Computed values

1. Ga₃As₂Sb [Pm], keeping the Al₃As₂Sb lattice: DFT-PBE average nearest-neighbor distance 2.510 Å, average distance from the Ga site to its 4 nearest neighbors 2.554 Å
2. ordered KBeAs₀.₅P₀.₅ [P6̄m2]: DFT-PBE computed E_g (direct) 1.103 eV
3. In3GaP3Sb [Pmm2]: DFT-PBEsol formation energy per atom -0.2 eV/atom
4. ordered Sn₀.₅Ge₀.₅S₀.₅Se₀.₅, 2D sheet: DFT-PBE (remark: doubtful: it includes the strain energy of another functional's geometry) formation energy per atom -0.3 eV/atom
5. Co₂Ni₇Cu₁₉ [P4mm]: DFT-PBE V/N 12 Å3/atom
6. Ba₂CaHf₃O₉ [Amm2]: DFT-PBE electron effective mass 0.61 m₀
7. VSi₂C₃ [P3m1]: SevenNet-l3i5 (machine-learned potential) frequency of the lowest Γ-point optical mode (negative values denote imaginary frequencies) 40.31 cm^-1
8. ordered AlIn₀.₅Ga₀.₅O₃ [P6̄m2]: DFT-r2SCAN formation energy per atom -2.2 eV/atom